wurtsalt N₂ZnZr, gap: G0W0 / the Bethe-Salpeter equation (on r²SCAN's bands) / lowest singlet exciton binding energy from the Bethe–Salpeter equation 0.174 eV / energy offset ΔE of the lowest optically bright exciton from the lowest singlet state 15 meV / energy spacing from the lowest singlet exciton (S_1) to the first nondark one 15 meV / total oscillator strength of the lowest bright exciton 1.98 per nm³ / polarization-maximized oscillator strength of the lowest bright excitonic transition 3.0 per nm³ / singlet–triplet energy gap ΔE_ST 22.4 meV